Computed values

InKCs2F4 (No. 8) was studied in DFT-HSE06, where its formation energy from the elements equals -2.49 eV atom⁻¹. Within HSE06+D3, a nanosheet of Ga3In3S2Te4 (No. 8) (2L) is found to have an energy of cleavage of 0.18 J m⁻².